Calculated properties

* interstitial H in amorphous In-Ga-Zn oxide (In:Ga:Zn = 2:3:1), mean over sites, Fermi level at the conduction band minimum, against ½H2: HSE06 (relaxed in HSE06) (remark: a learned potential made the glass; not checked against measurements) E_form, charge state +1 -0.61 eV, formation energy E_form at net charge -1, using only hydride-type structures at net charge -1 0.98 eV
* amorphous Si3N4 film surface with NH2 and NH site densities of 4.3 and 4.3 nm⁻², respectively, reaction [C2H2N3]* + Mo(CO)6 → [C2H2N3]Mo(CO)5* + CO at a full inhibitor layer of 1,2,4-triazole (bound by triazole + NH2* → C2H2N3* + NH3; 3.4 per nm²), less one molecule per cell,, 1.16 nm² cell, gas at 10 Pa: transition-state theory on r²SCAN+rVV10 (remark: not checked against measurements; its edge-sharing tetrahedra may be unusually reactive; one patch of a glass that a learned potential made; the slab has a lower form; with estimated vibrations) log10 of the desorption rate constant of the gaseous product in s⁻¹ at 250 °C 12.6, log10 of the reaction probability per impingement at T = 250 °C -10.3
* oxidation of the Ge–Ge bond in the germanium cluster model Ge(GeH3)2(OH)–GeH3 by peracetic acid in aqueous solution, 3 further explicit waters, etchant at 1 mol/L, one-step oxidation: ωB97M-V/SMD//B3LYP-D4 (remark: this method missed its lab check) electronic complexation energy (reactant complex minus separated reactants) -44.9 kJ mol⁻¹, electronic energy of the product complex relative to the isolated reactants -420.6 kJ mol⁻¹
* α-Al2O3, point defect Sb_{Al}, charge +1, spin 1/2, about C3 symmetry, nucleus: Al with 6 O at 1.81 to 1.98 Å, 2.93 Å from the atom with the most spin, mean of 3 alike: r²SCAN on HSE06 geometries (remark: this charge is never the stable one; the isotropic part lacks core polarization) isotropic ²⁷Al HFCC -3.73 MHz, axial hyperfine coupling constant b of ²⁷Al with A∥ = a + 2b 0.36 MHz